| compound | space group | case | theory | remark | result |
|---|---|---|---|---|---|
| bixbyite In2O3 | Ia-3 | C on O's site next to Ti on In's site, charge +1, on the In site with 6 O at 2.13 to 2.23 Å | r2SCAN | such values missed their lab check, which had only other elements | initial-state In 3d binding-energy shift from the perfect crystal (one atom 3.0 Å from the defect's centre, the 3rd highest in value of 3 sorts there) 0.01 eV; initial-state In 3d binding-energy shift from the perfect crystal (one atom 3.0 Å from the defect's centre, the 2nd highest in value of 3 sorts there) 0.14 eV; initial-state In 3d binding-energy shift from the perfect crystal (one atom 3.0 Å from the defect's centre, the highest in value of 3 sorts there) 0.62 eV; initial-state In 3d binding-energy shift from the perfect crystal (one atom 3.7 Å from the defect's centre) 0.48 eV; initial-state In 3d binding-energy shift from the perfect crystal (one atom 3.8 Å from the defect's centre) 0.44 eV; initial-state In 3d binding-energy shift from the perfect crystal (one atom 3.9 Å from the defect's centre) 0.59 eV |
| zinc-blende InP | F-43m | N on P's site next to O on P's site, charge -1 | r2SCAN | such values missed their lab check, which had only other elements; one k-point can split like atoms by about 0.3 eV | initial-state In 3d binding-energy shift from the perfect crystal (one atom 1.0 Å from the defect's centre) -0.40 eV; initial-state In 3d binding-energy shift from the perfect crystal (one atom 2.8 Å from the defect's centre) 0.12 eV; initial-state In 3d binding-energy shift from the perfect crystal (one atom 2.9 Å from the defect's centre) 0.13 eV; initial-state In 3d binding-energy shift from the perfect crystal (mean over 2 atoms 3.2 Å from the defect's centre) -0.11 eV; initial-state P 2p binding-energy shift from the perfect crystal (mean over 2 atoms 3.5 Å from the defect's centre) -0.41 eV; initial-state In 3d binding-energy shift from the perfect crystal (one atom 4.2 Å from the defect's centre, the lower in value of 2 sorts there) -0.25 eV |